| Compound | Case | Functional | Remark | Result |
|---|---|---|---|---|
| reaction Ti(NH3)CpCl3* → TiCpCl3* + NH3* on N/Ti-terminated TiN(100) | - | r2SCAN+rVV10//rev-vdW-DF2 | this method puts whole depositions too far uphill | reaction energy with each species adsorbed separately 0.10 eV |
| SiHOH(a) → SiOH(a) + H(a) on the Si-terminated (110) face of Mo₃Si | - | rev-vdW-DF2 | not checked against measurements | reaction energy with each species adsorbed separately 0.28 eV |
| the reaction SiH2F* → SiHF* + H* on Si/Ti-terminated C54-TiSi2(131) (axes a < b < c) | - | RPBE//rev-vdW-DF2 | not checked against measurements | reaction energy with each species adsorbed separately 0.14 eV |
| a-HfO₂ (6.7 OH/nm²) | reaction O-[C6H11]* + Ru(EtCp)2 → O-Ru(EtCp)* + [C6H11]EtCp (Ru(EtCp)2 = bis(ethylcyclopentadienyl)ruthenium) at a full inhibitor layer of 3-hexyne (bound by hexyne + H* → C6H11*; 2.5 per nm²), 1.19 nm² cell | rev-vdW-DF2//r2SCAN+rVV10 | not checked against measurements; one patch of a glass that a learned potential made | reaction energy from the separated reactants to the adsorbed products 1.53 eV |